Calculations on a C atom (in C4H10AlO; bonded to 3 H and Al) of the adsorbed product of the step N-H* + AlMe2(OiPr) → N-AlMe(OiPr)* + CH4 on β-Si3N4(0001) with 6.0 NH2 and 6.0 NH per nm² (coverage 0.67 per nm²) with r2SCAN on r2SCAN+rVV10 geometries (remark: the product may have lower forms) yield a ground-state Bader charge of C of -0.59 e, a QTAIM charge of C in the presence of the core hole, including the hole's charge of -1.31 e and an increase in the adsorbate's Bader electron population with the core hole (an overestimate of the charge transfer) of 0.13.